Calculated properties

## NiCo$_2$HfO$_6$ [R3, no. 146], biaxially strained by +2.4% in the (0001) plane, cell otherwise fixed
DFT-PBEsol results
mean nearest-neighbour (NN) spacing: 1.961 angstrom
shortest Co nearest-neighbour distance: 1.938 angstrom
longest Co bond length in the first coordination shell: 2.013 angstrom

## W$_2$CoPt [Pmmm, no. 47], in the W$_2$IrPt lattice
DFT-r2SCAN results
mean nearest-neighbour (NN) spacing: 2.655 angstrom
average nearest-neighbor distance at the 12-coordinate Co site: 2.750 angstrom

## MnCu$_4$S$_5$ [I$\bar{4}$, no. 82], biaxially strained by +2% in the (001) plane, cell otherwise fixed
DFT-PBEsol results
mean nearest-neighbour (NN) spacing: 2.195 angstrom
shortest S nearest-neighbour distance: 2.148 angstrom
longest S bond length in the first coordination shell: 2.298 angstrom

## LiZnCdGaSe$_4$ [I$\bar{4}$, no. 82], biaxially strained by +2.25% in the (110) plane, cell otherwise fixed
DFT-HSE06 results
mean nearest-neighbour (NN) spacing: 2.499 angstrom
shortest Li nearest-neighbour distance: 2.604 angstrom
longest Li bond length in the first coordination shell: 2.633 angstrom

## Co2Cu7 [P-31m], on the lattice of Co2Pt7
DFT-PBEsol results
mean nearest-neighbour (NN) spacing: 2.685 angstrom
average nearest-neighbor distance at the 12-coordinate Cu site: 2.723 angstrom

## TiCoGe [P-62m], +1.6% uniaxial strain along [0001], other dimensions held
DFT-PBEsol results
mean nearest-neighbour (NN) spacing: 2.448 angstrom
shortest Co nearest-neighbour distance: 2.362 angstrom
longest Co bond length in the first coordination shell: 2.975 angstrom

## MgTiCdGa [Pmmm, no. 47], in the MgTiZnGa lattice
DFT-PBEsol results
mean nearest-neighbour (NN) spacing: 2.755 angstrom
average nearest-neighbor distance at the 12-coordinate Cd site: 2.818 angstrom

## Ca2Au4GaGe3 [P-4m2], on the lattice of Ba2Au4GaGe3
DFT-PBEsol results
mean nearest-neighbour (NN) spacing: 2.762 angstrom
average nearest-neighbor distance at the 16-coordinate Ca site: 3.481 angstrom